First-principles data

Formula, Case, Method, Remark, d(Mo–Cl) of the reacting pair at the TS [Å], d(Cl–W) of the reacting pair at the TS [Å]
(2×1) oxygen-covered W(110) surface (½ ML in threefold sites), "reaction MoCl5 → MoCl4* + Cl* at a full inhibitor layer of butanethiol (bound by BuSH → C4H9S* + ½ H2; 5.3 per nm²), less one molecule per cell,, 1.70 nm² cell", r2SCAN+rVV10, an unconfirmed saddle; the reference layer relaxed to a lower form, 2.51, 3.23